Calculations on a free-standing (111) film of 4 cation layers cut from polar orthorhombic (Pca21) HfO2 (polar axis c, with 4 H2O taken up on each face and 1 × (H⁺ taken off on the positive face and H⁺ added on the negative face) per 45 Å² cell) with one-shot HSE06 on r2SCAN+rVV10 orbitals and geometries (remark: not checked against measurements) yield a specific surface energy (mean of both faces, relative to the crystal and free H2O at 0 K) of -0.20 J/m^2, an energy above the monoclinic bulk (space group P21/c), with H2O referenced to the free molecule at 0 K of 3.1 meV per cation, an E_rel of the parent crystal (reference: bulk monoclinic P21/c) of 71.9 meV per cation and a reaction energy per cell of the bare film taking up H2O (negative when exothermic) of -8.528 eV.
Calculations on an unsupported (110) nanosheet comprising 8 cationic layers of m-Hf0.5Zr0.5O2 (P21/c) (alternate-plane Hf/Zr ordering, 1×2 lateral supercell, bare surfaces) with LDA on r2SCAN+rVV10 geometries (remark: not checked against measurements) yield a specific surface energy (mean of both faces) of 1.64 J/m^2, an excess energy over the monoclinic bulk crystal (space group P21/c) of 488.3 meV per cation, an E_rel of the parent crystal (reference: bulk monoclinic P21/c) of 0.3 meV per cation and a magnitude of the vacuum-level step across the film of 0.02 eV.
With LDA on r2SCAN+rVV10 geometries, we obtain for a free-standing (111) slab of polar orthorhombic (Pca21) ZrO2 with 6 cation layers ([001] polar axis, 1×2 in-plane cell, 2 OH⁻ per 92 Å² cell bound to the positive side, each balanced by one H⁺ bound to the negative side) (remark: not checked against measurements) a specific surface energy (mean of both faces, relative to the crystal and free H2O at 0 K) of 1.09 J/m^2, an energy above the monoclinic bulk (space group P21/c), with H2O referenced to the free molecule at 0 K of 300.5 meV per cation, an E_rel of the parent crystal (reference: bulk monoclinic P21/c) of 40.1 meV per cation and a reaction energy relative to the bare film per pair of charges added to the surfaces, with uptake of H2O (negative if favorable) of -2.689 eV.
Calculations on a freestanding (100)-oriented brookite (Pbca) TiO2 film 6 cation layers thick (Miller indices referred to a 9.2 × 5.4 × 5.1 Å cell, under +2% biaxial strain, clean surfaces) with r2SCAN+rVV10 (remark: not checked against measurements) yield a specific surface energy (mean of both faces, relative to the equally strained crystal) of 1.20 J/m^2 and a magnitude of the vacuum-level step across the film of 0.00 eV.
Calculations on a freestanding (110)-oriented rutile GeO2 (P42/mnm) film 4 cation layers thick (clean surface) with one-shot HSE06 on r2SCAN+rVV10 orbitals and geometries (remark: not checked against measurements) yield a specific surface energy (mean of both faces) of 1.03 J/m^2 and a relative energy E_rel (bulk P42/mnm rutile = 0) of 286.9 meV per cation.
Calculations on the (111) surface of orthorhombic ZrSi2 (zirconium silicide) (Cmcm) (outer planes as cut: Si/Zr/Zr/Si at depths of 0.0/0.1/0.9/1.0 Å, axes: 3.7 × 14.8 × 3.7 Å) with optB88-vdW//rev-vdW-DF2 (remark: not checked against measurements) yield a specific surface energy (at mid-range chemical potentials) of 1.75 J/m^2.
With one-shot HSE06 on r2SCAN+rVV10 orbitals and geometries, we obtain for a free-standing (110) film of 8 cation layers cut from cubic (fluorite, Fm-3m) CeO2 (with 4 HF taken up on each face per 42 Å² cell) (remark: not checked against measurements) a specific surface energy (mean of both faces, relative to the crystal and free HF at 0 K) of -0.95 J/m^2, an energy relative to the bulk cubic (fluorite, Fm-3m) phase and free HF at 0 K of -308.8 meV per cation and an average adsorption energy E_ads per HF molecule, referenced to the clean slab (negative if favourable) of -1.373 eV.
Calculations on an unsupported (001) nanosheet of 4 cation layers taken from the Pbcn polymorph of SnO2 (isostructural with α-PbO2) (Miller indices referred to a 4.7 × 5.7 × 5.2 Å cell, clean surface) with one-shot HSE06 on r2SCAN+rVV10 orbitals and geometries (remark: not checked against measurements; it may have no barrier to the lower form; only metastable) yield a specific surface energy (mean of both faces) of 1.57 J/m^2 and a relative energy E_rel (bulk P42/mnm rutile = 0) of 722.7 meV per cation.
With one-shot HSE06 on r2SCAN+rVV10 orbitals and geometries, we obtain for an unsupported w-ZnO(10-10) film (P6_3mc, 6 cation layers) (cell: 2×1, cell area: 34 Å², HCl uptake: 2 per face per cell) (remark: not checked against measurements) a specific surface energy (mean of both faces, relative to the crystal and free HCl at 0 K) of -0.69 J/m^2, a relative energy (bulk P63mc wurtzite plus free HCl at 0 K set to zero) of -119.8 meV per cation and an average adsorption energy E_ads per HCl molecule, referenced to the clean slab (negative if favourable) of -1.777 eV.